First-principles data

## Ta$_{2}$Se$_{8}$I in I422, tetragonal, +0.8% equibiaxial strain in (001)
PBE results
volume: 28.6 Å³/atom

## TiAs in Fm$\bar{3}$m, cubic
r2SCAN results
volume: 17.3 Å³/atom

## ordered Ga$_{0.8}$Al$_{0.2}$As in I$\bar{4}$, tetragonal, -2.4% equibiaxial strain in (001)
PBEsol results
volume: 22.4 Å³/atom

## Na4LiF5 in I4/mmm, +1% biaxial strain in the (001) plane
r2SCAN results
volume: 11.6 Å³/atom